Compound & Method & Remark & Result \\
\hline
amorphous Ge25Sb18S57 & r2SCAN+rVV10 & a learned potential made the glass & harmonic specific heat at 500 K 0.412 J/(g K); harmonic specific heat at 600 K 0.417 J/(g K) \\
amorphous B$_{0.57}$Si$_{0.43}$ (2.421 g/cm3) & r2SCAN+rVV10 & a learned potential made the glass & harmonic specific heat at 100 K 0.254 J/(g K); harmonic specific heat at 150 K 0.455 J/(g K); harmonic specific heat at 200 K 0.630 J/(g K); harmonic specific heat at 250 K 0.774 J/(g K); harmonic specific heat at room temperature 0.887 J/(g K); harmonic specific heat at 400 K 1.04 J/(g K) \\
amorphous Zr$_{0.59}$Y$_{0.21}$Ti$_{0.2}$O$_{1.895}$ & r2SCAN+rVV10 & a learned potential made the glass & harmonic specific heat at 500 K 0.576 J/(g K); harmonic specific heat at 600 K 0.594 J/(g K) \\
amorphous Si38H29C21N12 at 2.510 g/cm³ & r2SCAN+rVV10 & a learned potential made the glass & harmonic specific heat at 100 K 0.187 J/(g K); harmonic specific heat at 150 K 0.358 J/(g K); harmonic specific heat at 200 K 0.526 J/(g K); harmonic specific heat at 250 K 0.680 J/(g K); harmonic specific heat at room temperature 0.814 J/(g K); harmonic specific heat at 400 K 1.02 J/(g K) \\
amorphous Ge$_{0.42}$Ti$_{0.27}$Nb$_{0.19}$Hf$_{0.12}$O$_{2.095}$ & r2SCAN+rVV10 & a learned potential made the glass & harmonic specific heat at 500 K 0.577 J/(g K); harmonic specific heat at 600 K 0.600 J/(g K) \\
amorphous Hf$_{0.64}$Si$_{0.3}$Ti$_{0.06}$O$_2$ & r2SCAN+rVV10 & a learned potential made the glass & harmonic specific heat at 100 K 0.135 J/(g K); harmonic specific heat at 150 K 0.204 J/(g K); harmonic specific heat at 200 K 0.259 J/(g K); harmonic specific heat at 250 K 0.301 J/(g K); harmonic specific heat at room temperature 0.334 J/(g K); harmonic specific heat at 400 K 0.380 J/(g K) \\
amorphous B$_9$Fe$_{76}$Nb$_2$Si$_{13}$ & r²SCAN & a learned potential made the glass & harmonic specific heat at 500 K 0.484 J/(g K); harmonic specific heat at 600 K 0.491 J/(g K) \\
amorphous In$_{0.59}$Zn$_{0.27}$Ga$_{0.14}$O$_{1.365}$ & r2SCAN+rVV10 & a learned potential made the glass & harmonic specific heat at 500 K 0.460 J/(g K); harmonic specific heat at 600 K 0.473 J/(g K) \\
amorphous Ge$_{30}$Se$_{36}$Te$_{34}$ & r2SCAN+rVV10 & a learned potential made the glass & harmonic specific heat at 500 K 0.262 J/(g K); harmonic specific heat at 600 K 0.263 J/(g K) \\
amorphous Si39Hf36Al25 oxide & r2SCAN+rVV10 & a learned potential made the glass & harmonic specific heat at 100 K 0.161 J/(g K); harmonic specific heat at 150 K 0.249 J/(g K); harmonic specific heat at 200 K 0.321 J/(g K); harmonic specific heat at 250 K 0.379 J/(g K); harmonic specific heat at room temperature 0.425 J/(g K); harmonic specific heat at 400 K 0.491 J/(g K) \\
amorphous Si47N43O10 at 2.877 g/cm³ & r2SCAN+rVV10 & a learned potential made the glass & harmonic specific heat at 100 K 0.181 J/(g K); harmonic specific heat at 150 K 0.337 J/(g K); harmonic specific heat at 200 K 0.480 J/(g K); harmonic specific heat at 250 K 0.603 J/(g K); harmonic specific heat at room temperature 0.704 J/(g K); harmonic specific heat at 400 K 0.854 J/(g K) \\
amorphous Sn$_{0.57}$In$_{0.43}$O$_{1.785}$ & r2SCAN+rVV10 & a learned potential made the glass & harmonic specific heat at 100 K 0.159 J/(g K); harmonic specific heat at 150 K 0.234 J/(g K); harmonic specific heat at 200 K 0.292 J/(g K); harmonic specific heat at 250 K 0.335 J/(g K); harmonic specific heat at room temperature 0.367 J/(g K); harmonic specific heat at 400 K 0.406 J/(g K) \\